Crystal & Space group & Case & Functional & Remark & ΔE$_{f}$ [eV] \\
\hline
rock-salt rubidium bromide & Fm-3m & neutral bromine-site vacancy ($\mathrm{V_{Br}}$), Br-rich limit, 32-atom supercell & optB88-vdW & doubtful: it includes the strain energy of another functional's geometry & 5.4 \\
anatase hafnium dioxide & - & neutral oxygen-site vacancy ($\mathrm{V_{O}}$), Hf-rich limit, 30-atom supercell & GGA-PBEsol & - & 1.4 \\
alpha-quartz silicon dioxide & P3$_{1}$21 & neutral oxygen-site vacancy ($\mathrm{V_{O}}$), Si-rich limit, 27-atom supercell & revPBE+D3(BJ) & doubtful: it includes the strain energy of another functional's geometry & 1.3 \\
WMoSe$_{2}$Te$_{2}$ & P3m1 & neutral selenium-site vacancy ($\mathrm{V_{Se}}$) (next to 3 Mo), relative to the pure elements, supercell of 24 atoms & GGA-PBE & doubtful: it includes the strain energy of another functional's geometry & 3.0 \\
2H-molybdenum(IV) selenide & - & neutral molybdenum-site vacancy ($\mathrm{V_{Mo}}$), (0001) biaxial strain ε = +3.6%, 24-atom cell, Mo-rich limit & PET-OMat-S (machine-learned potential) & doubtful: it includes the strain energy of another functional's geometry & 4.8 \\
CaAgAs & P31m & neutral calcium-site vacancy ($\mathrm{V_{Ca}}$), relative to the pure elements, supercell of 27 atoms & GGA-PBEsol & doubtful: it includes the strain energy of another functional's geometry & 3.8 \\
GaAlAsSb & R3m & neutral arsenic-site vacancy ($\mathrm{V_{As}}$), relative to the pure elements, supercell of 28 atoms & PET-OMat-S (machine-learned potential) & - & 2.8 \\
Mo₃ReS₈ & Pmm2, #25 & neutral Re-on-Mo antisite defect (site 1 of 3), 24 atoms per supercell, pure elements as reference & PBE+D3(BJ) & - & 1.6 \\
Ti$_{2}$HfCN$_{2}$ & I4mm & neutral titanium-on-hafnium antisite ($\mathrm{Ti_{Hf}}$), relative to the pure elements, supercell of 30 atoms & GGA-PBEsol & - & 0.2 \\
zinc-blende cadmium(II) oxide & - & neutral hydrogen interstitial defect ($\mathrm{H_{i}}$), O-rich limit, 32-atom supercell & MACE-MPA-0 (machine-learned potential) & - & -0.5 \\
MoW$_{2}$N$_{3}$ & R32 & neutral boron interstitial defect ($\mathrm{B_{i}}$), relative to the pure elements, supercell of 24 atoms & GGA-PBE & - & 3.1 \\
Ta$_{3}$V & P2/m & neutral tantalum-site vacancy ($\mathrm{v_{Ta}}$) (14-fold site), -0.8% biaxial strain in the (001) plane (cubic {211}), 32-atom supercell, Ta-rich conditions & SevenNet-0 (machine-learned potential) & - & 2.1 \\
PdAu & R-3m & neutral palladium-on-gold antisite ($\mathrm{Pd_{Au}}$), Au-rich limit, 32-atom supercell & GGA-PBEsol & - & 0.3 \\
NaAgClBr & R3m & neutral Br-on-Cl antisite, 28-atom cell, from the pure elements & PET-OMat-S (machine-learned potential) & - & 0.4 \\
Sn2SSe3 & Pm & neutral Sn-on-Se antisite (site 2 of 3), 24-atom cell, from the pure elements & PET-OMat-S+D3(BJ) (machine-learned potential) & - & 0.9 \\
MgCdHgTe$_{3}$ & Imm2 & neutral tellurium-site vacancy ($\mathrm{V_{Te}}$) (next to 2 Cd and 2 Mg), relative to the pure elements, supercell of 30 atoms & r²SCAN & - & 3.1 \\
vacancy-ordered double perovskite cesium hexabromoplatinate(IV) & - & neutral bromine-site vacancy ($\mathrm{V_{Br}}$), relative to the pure elements, supercell of 36 atoms & r²SCAN & - & 1.5 \\
LiNaAg$_{2}$O$_{2}$ & C2/c & neutral silver-on-sodium antisite ($\mathrm{Ag_{Na}}$), relative to the pure elements, supercell of 24 atoms & r²SCAN & doubtful: it includes the strain energy of another functional's geometry & 1.7 \\
Y$_{4}$Bi$_{3}$Sb & Pm-3m & neutral antimony-on-bismuth antisite ($\mathrm{Sb_{Bi}}$), relative to the pure elements, supercell of 32 atoms & r²SCAN & - & -0.5 \\
ordered InAs$_{0.5}$Sb$_{0.5}$ & P3m1 & neutral antimony-on-arsenic antisite ($\mathrm{Sb_{As}}$), relative to the pure elements, supercell of 36 atoms & r²SCAN & - & 0.2 \\
InGaAl₂O₆ (indium gallium aluminum oxide) & R3 & neutral antisite In on the Ga sublattice (In_Ga), 40 atoms per supercell, pure elements as reference & PBEsol+D3(BJ) & doubtful: it includes the strain energy of another functional's geometry & 0.8 \\
GeBiSbS$_{4}$ & R3m & neutral germanium-site vacancy ($\mathrm{V_{Ge}}$), relative to the pure elements, supercell of 28 atoms & MACE-MPA-0 (machine-learned potential) & doubtful: it includes the strain energy of another functional's geometry & 0.5 \\
rock-salt lead(II) telluride & - & neutral lead-on-tellurium antisite ($\mathrm{Pb_{Te}}$), Te-rich limit, 32-atom supercell & PET-MAD-S 1.6 (machine-learned potential) & - & 3.1 \\
Ti$_{5}$Ge$_{3}$ & P6$_{3}$/mcm & neutral germanium-site vacancy ($\mathrm{V_{Ge}}$), Ge-rich limit, 32-atom supercell & GGA-PBE & doubtful: it includes the strain energy of another functional's geometry & 3.6 \\
In$_{2}$GaAlP$_{4}$ & Cm & neutral phosphorus-on-gallium antisite ($\mathrm{P_{Ga}}$) (site 1 of 2), relative to the pure elements, supercell of 32 atoms & MACE-MPA-0 (machine-learned potential) & - & 2.0 \\
Cu (copper) & Fm-3m & neutral copper interstitial ($\mathrm{Cu_{i}}$), relative to the pure elements, supercell of 27 atoms & GFN1-xTB (tight binding) & - & 2.2 \\
ordered Ge$_{0.25}$Si$_{0.75}$O$_{2}$ & C2 & neutral copper interstitial defect ($\mathrm{Cu_{i}}$), relative to the pure elements, supercell of 24 atoms & r²SCAN & - & 3.2 \\
ordered Hf$_{0.5}$Zr$_{0.5}$O$_{2}$ & P2$_{1}$ & neutral oxygen interstitial ($\mathrm{O_{i}}$), relative to the pure elements, supercell of 24 atoms & r2SCAN+rVV10 & doubtful: it includes the strain energy of another functional's geometry & 1.3 \\
TaNbC2 & P-6m2 & neutral C vacancy (next to 2 Nb and 3 Ta), 32-atom cell, from the pure elements & LDA & - & 1.8 \\
TiWTaC$_{3}$ & Pm & neutral titanium-site vacancy ($\mathrm{V_{Ti}}$) (site 1 of 2), relative to the pure elements, supercell of 24 atoms & MACE-MPA-0 (machine-learned potential) & - & 5.3 \\
MoW$_{2}$S$_{6}$ & - & neutral molybdenum-site vacancy ($\mathrm{V_{Mo}}$) in a sheet, relative to the pure elements, supercell of 36 atoms & PBE+rVV10L & doubtful: it includes the strain energy of another functional's geometry & 6.9 \\
Be$_{5}$ZnO$_{6}$ & Cm & neutral oxygen-site vacancy ($\mathrm{V_{O}}$) (site 1 of 6), relative to the pure elements, supercell of 36 atoms & PBEsol+D3 & doubtful: it includes the strain energy of another functional's geometry & 7.9 \\